DFT results

| crystal | space group | theory | result |
|---|---|---|---|
| LaPd2Cu(1 0 1) surface | Pnma, #62 | r2SCAN | work function 2.63 eV |
| MgHfCu4 | F-43m, #216 | r2SCAN | magnetization M 0.00 μB per atom |